Compound, Space group, Case, Method, Remark, Isotropic part of the nitrogen-14 hyperfine tensor [MHz], Axial part b of the ¹⁴N hyperfine interaction (A∥ = a_iso + 2b) [MHz], Quadrupolar coupling constant CQ for nitrogen-14 [MHz], Spin-up minus spin-down electron count in the atom's Voronoi cell [electrons]
β-Si3N4, P63/m, "B on Si's site next to interstitial H, charge -1, spin 1/2, about C1 symmetry, nucleus: N with 3 Si at 1.73 to 1.74 Å, 2.5 Å from the atom with the most spin", DD-PBE0 on HSE06 geometries, this charge is never the stable one, 4.08, 2.23, -2.38, 0.035